First-principles data

Sn₅Si₃ (P1), -2.4% biaxial strain in the (001) plane, other dimensions held; SevenNet-0 (machine-learned potential); energy difference ΔE with respect to the unstrained lattice 10.70 meV/atom; average in-plane stress (tensile positive) -2.732 GPa